Simulation summary

[transition-state theory on ωB97M-V//r2SCAN+rVV10] amorphous TiO2 with 4.1 OH per nm², reaction Ru(tmm)(CO)3 → Ru(tmm)(CO)2* + CO (Ru(tmm)(CO)3 = tricarbonyl(trimethylenemethane)ruthenium) at a full inhibitor layer of acetylacetone (enol) (bound by Hacac + OH* → C5H7O2* + H2O; 2.0 per nm²), less one molecule per cell,, 1.46 nm² cell, gas at 10 Pa (remark: not checked against measurements; one patch of a glass that a learned potential made; with estimated vibrations): Arrhenius activation energy of desorption of the gaseous product (250 °C) = 0.27 eV, log10 of the rate constant of desorption of the gaseous product in s⁻¹ (250 °C) = 11.8
[transition-state theory on r2SCAN+rVV10] model SiOCH: methylated a-SiO2, 2.8 Si-CH3 nm⁻², 1.4 OH nm⁻², reaction OH* + OctPO3H2 → C8H18O3P* + H2O (OctPO3H2 = octylphosphonic acid), 2.90 nm² slab cell, gas phase at 10 Pa (remark: not checked against measurements; one patch of a glass that a learned potential made; the slab may have a lower form): Arrhenius activation energy of desorption of the gaseous product (250 °C) = 0.40 eV, log10 of the prefactor of desorption of the gaseous product in s⁻¹ (250 °C) = 15.1, log10 of the rate constant of desorption of the gaseous product in s⁻¹ (250 °C) = 11.2